DFT results

formula; space group; system; method; remark; result
6H-SeZn (21-30); -; outermost layer a half layer of SeZn, subsurface SeZn; r²SCAN; -; calculated surface bandgap Eg 1.88 eV
orthorhombic N4Zr3; -; v_N, site 4c at 0.01 0.25 0.77; r2SCAN with HSE06 band edges; further charges may be stable; "ε(3+/2+) − Ev 1.18 eV; Ec − ε(3+/2+) 0.81 eV; ε(2+/1+) − Ev 1.48 eV; Ec − ε(2+/1+) 0.51 eV"
MnNi4; I4/m; (110) surface, ending in half a plane of Ni over Mn; r²SCAN; -; E_vac − EF 4.06 eV
Se5Te; C2, no. 5; v_Te; r2SCAN+rVV10 with HSE06 band edges; "further charges may be stable; From another starting structure this defect rearranged the whole cell, so a lower form exists, its energies are upper limits, and its levels may be wrong"; spectral width of the emission at T = 300 K (e⁻ capture, initial q = -1) 0.24 eV
Nb2O6Sn; C2/c, no. 15; F_O, site 8f at 0.14 0.46 0.93; r2SCAN with HSE06 band edges; further charges may be stable; photoluminescence linewidth at 300 K for recombination of a valence-band hole with the defect in charge state 0 0.52 eV
InAlTe3; Cc; F on Te's site, site 4a at 0.39 0.43 0.65; r2SCAN+rVV10 with HSE06 band edges; -; "number of unpaired electrons (q = +1) 0.00; number of unpaired electrons (q = 0) 1; number of unpaired electrons (q = -1) 0.00"
GaInO6Zn3; R3m, no. 160; In_Zn, site 3a at 0 0 0.52; r2SCAN with HSE06 band edges; -; "ε(1+/0) − Ev 2.77 eV; donor ionization energy (1+/0) 0.03 eV"
AgCuAl2S4; I-42m; neutral Cu vacancy, Cu-rich; r²SCAN; -; formation energy 0.69 eV